## Au1 Sn2 Sr1 (001) in Cmcm, thickness t = 7.0 Å
DFT (PBEsol) results
remark: doubtful
density of states within about 0.2 eV of the Fermi level: 0.531 states/eV per atom